Calculated properties

Task: estimate the DFT-PBEsol result for the intermetallic RuAl₂(100) surface (I4/mmm) (6.2 Å thick).
Answer: work function φ 4.41 eV

Task: estimate the rev-vdW-DF2 result for a (11-20)-oriented surface of molybdenum phosphide MoP (P-6m2) (6.5 Å thick).
Answer: work function φ 4.88 eV